r2SCAN+rVV10 gives a free-standing (111) film of 5 cation layers cut from polar orthorhombic (Pca21) Hf0.5Zr0.5O2 (polar axis c, Hf and Zr in alternate planes, with 2 × (OH⁻ added on the positive face and H⁺ added on the negative face) per 45 Å² cell) (remark: not checked against measurements; it may have no barrier to the lower form; only metastable) an average M–O_3c bond length on the positive polar face of 2.16 angstrom, an average Bader charge of O_3c on the P+ surface of -1.34 e, an average M–O_4c bond length on the positive polar face of 2.18 angstrom, an average Bader charge of O_4c on the P+ surface of -1.34 e, a mean bond distance to the cations for 2-coordinate OH on the positively polarised face of 2.22 angstrom and an avg. Bader partial charge of OH (bound to 2 cations, positive polar surface) of -0.71 e.

r2SCAN+rVV10 gives a Pca2_1 HfO2 (011) slab in vacuum (8 cation layers) (polar axis: c, biaxial strain: +3%, adsorbates: none, face labels: by as-cut polarization) (remark: not checked against measurements; the film left that phase as it relaxed, and what it became depends on the search) an average M–O_3c bond length on the negative polar face of 2.17 angstrom and a mean net atomic charge from Bader analysis for oxygen bonded to 3 cations on the face at the negative end of the polarisation of -1.32 e.